Calculated properties

Calculations on N substituting for O in RbTmP4O12 (P21/c) (site 4e at 0.27 0.05 0.6, in the growth that favours it most) with r2SCAN with HSE06 band edges (remark: further charges may be stable) yield a ΔHf (EF = E_VBM + Eg/2) of 1.23 eV.
With r2SCAN with HSE06 band edges, we obtain for Al on Ge's site in Mg2GeSiN4 (Pmn21) (in the growth that favours it most) (remark: further charges may be stable) a ΔHf (EF = E_VBM + Eg/2) of 0.40 eV.
Calculations on Eu substituting for Cd in Ag2CdO4 (silver cadmium oxide) (I41/a) (in equilibrium with the phases into which the crystal would decompose) with r2SCAN with HSE06 band edges (remark: further charges may be stable) yield a ΔHf (EF = E_VBM + Eg/2) of -0.72 eV.
Calculations on interstitial Te in Be4Te3Se (P-4m2) (in the growth that favours it most) with r2SCAN with HSE06 band edges yield a ΔHf (EF = E_VBM + Eg/2) of 2.97 eV.
Calculations on Si substituting for vanadium in Ca2BiVO6 (calcium bismuth vanadium oxide) (Cmc21) (in the growth that favours it most) with r2SCAN with HSE06 band edges (remark: further charges may be stable) yield a ΔHf (EF = E_VBM + Eg/2) of -0.16 eV.
With r2SCAN with HSE06 band edges, we obtain for Si substituting for Ga in BaZnGaF7 (barium zinc gallium fluoride) (P21/c) (in the growth that favours it most) (remark: further charges may be stable) a ΔHf (EF = E_VBM + Eg/2) of -0.64 eV.
Calculations on La substituting for Ba in BaMoO3(SeO3) (P21/c) (in the growth that favours it most) with r2SCAN with HSE06 band edges (remark: further charges may be stable) yield a ΔHf (EF = E_VBM + Eg/2) of 0.94 eV.
Calculations on N substituting for O in lanthanum disilicate (P1) (site 1a at 0.56 0.63 0.11, in the growth that favours it most) with r2SCAN with HSE06 band edges yield a ΔHf (EF = E_VBM + Eg/2) of 1.14 eV.
With r2SCAN with HSE06 band edges, we obtain for interstitial Ca in CaY2O4 (calcium yttrium oxide) (Cmcm) (in the growth that favours it most) (remark: further charges may be stable) a ΔHf (EF = E_VBM + Eg/2) of 0.67 eV.
Calculations on F substituting for O in HgCdO2 (mercury cadmium oxide) (C2/m) (in equilibrium with the phases into which the crystal would decompose) with r2SCAN with HSE06 band edges (remark: further charges may be stable; The perfect crystal gains by a distortion that a defect or a carrier set off in another calculation, so it is probably unstable at 0 K, and these numbers are for the undistorted form) yield a ΔHf (EF = E_VBM + Eg/2) of 0.48 eV.
Calculations on Rh substituting for Al in α-aluminum oxide (in the growth that favours it most) with r2SCAN with HSE06 band edges (remark: further charges may be stable) yield a ΔHf (EF = E_VBM + Eg/2) of 0.71 eV.
Calculations on W substituting for Ta in Ba2LaTaO6 (barium lanthanum tantalum oxide) (C2/m) (in the growth that favours it most) with r2SCAN with HSE06 band edges (remark: further charges may be stable) yield a ΔHf (EF = E_VBM + Eg/2) of -0.84 eV.
With r2SCAN with HSE06 band edges, we obtain for Sn on Bi's site in Bi10Mo3O24 (C2) (site 4c at 0.24 0.48 0.81, in the growth that favours it most) a ΔHf (EF = E_VBM + Eg/2) of 1.09 eV.
With r2SCAN with HSE06 band edges, we obtain for a W-on-Y antisite in YWN3 (yttrium tungsten nitride) (P21/m) (in equilibrium with the phases into which the crystal would decompose) a ΔHf (EF = E_VBM + Eg/2) of 1.70 eV.
With r2SCAN with HSE06 band edges, we obtain for C substituting for O in Zr2ON2 (P1) (site 1a at 0.29 0.3 0.82, in the growth that favours it most) (remark: further charges may be stable) a ΔHf (EF = E_VBM + Eg/2) of 3.36 eV.
Calculations on interstitial Ti in indium titanate (Pnma) (in the growth that favours it most) with r2SCAN with HSE06 band edges (remark: further charges may be stable) yield a ΔHf (EF = E_VBM + Eg/2) of -2.25 eV.
With r2SCAN+rVV10 with HSE06 band edges, we obtain for S substituting for O in Ba3Sb2O (Pbam) (in the growth that favours it most) a ΔHf (EF = E_VBM + Eg/2) of 0.30 eV.
With r2SCAN with HSE06 band edges, we obtain for Nb substituting for Zr in wadeite (K2ZrSi3O9) (in the growth that favours it most) a ΔHf (EF = E_VBM + Eg/2) of -1.00 eV.
Calculations on interstitial Cd in MgCdTe2 (I-42d) (in the growth that favours it most) with r2SCAN+rVV10 with HSE06 band edges (remark: further charges may be stable) yield a ΔHf (EF = E_VBM + Eg/2) of 1.24 eV.
Calculations on Sc on Zr's site in RbZr2(PO4)3 (R-3c) (in the growth that favours it most) with r2SCAN with HSE06 band edges (remark: further charges may be stable) yield a ΔHf (EF = E_VBM + Eg/2) of -0.15 eV.
With r2SCAN with HSE06 band edges, we obtain for Pm substituting for Ca in Ca6HfO8 (calcium hafnium oxide) (Fm-3m) (in the growth that favours it most) (remark: further charges may be stable) a ΔHf (EF = E_VBM + Eg/2) of -1.07 eV.
With r2SCAN with HSE06 band edges, we obtain for interstitial Ba in Ba4Ga2O7 (barium gallium oxide) (P21/c) (in the growth that favours it most) (remark: further charges may be stable) a ΔHf (EF = E_VBM + Eg/2) of 1.41 eV.
With r2SCAN with HSE06 band edges, we obtain for Nb on Zr's site in Zr2N2Se (P63/mmc) (in the growth that favours it most) (remark: further charges may be stable) a ΔHf (EF = E_VBM + Eg/2) of -0.12 eV.
With r2SCAN with HSE06 band edges, we obtain for La substituting for Ba in BaSbO2Cl (Cmcm) (in the growth that favours it most) (remark: further charges may be stable) a ΔHf (EF = E_VBM + Eg/2) of 0.67 eV.